At the PET-OMat-S (machine-learned potential) level, CdGaSbSe (space group R3m) (remark: without LO-TO splitting) shows a highest zone-center phonon frequency of 208 cm⁻¹.
At the PBEsol level, RbCaSbBr6 (space group P312) (remark: without LO-TO splitting) shows a highest zone-center phonon frequency of 214 cm⁻¹.
According to PBEsol, Cr2TaZrC4 (space group P2/m) (remark: not the ground state; without LO-TO splitting) has a highest zone-center phonon frequency of 694 cm⁻¹.
At the PET-OMat-S (machine-learned potential) level, Cu2CoAl3 (space group P4/mmm) (remark: without LO-TO splitting) shows a highest zone-center phonon frequency of 367 cm⁻¹.
At the PBEsol level, HfSi3C4 (space group Amm2) (remark: without LO-TO splitting) shows a highest zone-center phonon frequency of 843 cm⁻¹.
According to PBEsol, V2Ni (space group I4/mmm) (remark: without LO-TO splitting) has a highest zone-center phonon frequency of 298 cm⁻¹.
At the MACE-MPA-0 (machine-learned potential) level, CrRh (space group R-3m) (remark: not the ground state; without LO-TO splitting) shows a highest zone-center phonon frequency of 175 cm⁻¹.
At the PBEsol level, NbCoSi (space group F-43m) (lattice parameters set to MoCoSi values) (remark: without LO-TO splitting) shows a highest zone-center phonon frequency of 365 cm⁻¹.
According to SevenNet-0 (machine-learned potential), Ti4Cr3C2N5 (space group R3m) (remark: without LO-TO splitting) has a highest zone-center phonon frequency of 634 cm⁻¹.
According to SevenNet-l3i5 (machine-learned potential), USnO4 (space group I41/amd) (remark: without LO-TO splitting) has a highest zone-center phonon frequency of 635 cm⁻¹.
At the PBEsol level, AgZn5 (space group P4/mmm) (remark: without LO-TO splitting) shows a highest zone-center phonon frequency of 185 cm⁻¹.
According to PBEsol, Ta3CrAl2C2 (space group P3m1) (remark: without LO-TO splitting) has a highest zone-center phonon frequency of 693 cm⁻¹.
At the PBEsol level, La2Pd6In (space group P-3m1) (remark: without LO-TO splitting) shows a highest zone-center phonon frequency of 235 cm⁻¹.
At the r2SCAN level, WAg (space group Pm-3m) (at 3 GPa) (remark: without LO-TO splitting) shows a highest zone-center phonon frequency of 164 cm⁻¹.
According to SevenNet-l3i5+D3(BJ) (machine-learned potential), LiO2Br (space group P42/ncm) (remark: without LO-TO splitting) has a highest zone-center phonon frequency of 656 cm⁻¹.
According to PBEsol, La6As3PSe2 (space group C2/m) (remark: without LO-TO splitting) has a highest zone-center phonon frequency of 234 cm⁻¹.
According to PBEsol, BaSrRhH5 (space group Imm2) (remark: without LO-TO splitting) has a highest zone-center phonon frequency of 1734 cm⁻¹.
According to PET-OMat-S (machine-learned potential), Nb2WSi3C6 (space group P3m1) (remark: without LO-TO splitting) has a highest zone-center phonon frequency of 763 cm⁻¹.
At the MACE-MPA-0 (machine-learned potential) level, MgCdY6Si4 (space group P4/mmm) (remark: without LO-TO splitting) shows a highest zone-center phonon frequency of 239 cm⁻¹.
According to r2SCAN, La3CuHfS7 (space group P63) (remark: doubtful: it relaxed to a cell whose proportions differ from the given one's by over 8%; without LO-TO splitting) has a highest zone-center phonon frequency of 383 cm⁻¹.
According to HSE06, Ni5Sn2 (space group P4/mmm) (remark: without LO-TO splitting) has a highest zone-center phonon frequency of 258 cm⁻¹.
According to SevenNet-0 (machine-learned potential), Sb3Se3O (space group P63/m) (remark: without LO-TO splitting) has a highest zone-center phonon frequency of 302 cm⁻¹.
At the SevenNet-l3i5 (machine-learned potential) level, In2S2Te (space group Immm) (remark: without LO-TO splitting) shows a highest zone-center phonon frequency of 252 cm⁻¹.
At the rVV10 level, S2As2O9 (space group P21/c) (at 1 GPa) (remark: without LO-TO splitting) shows a highest zone-center phonon frequency of 1203 cm⁻¹.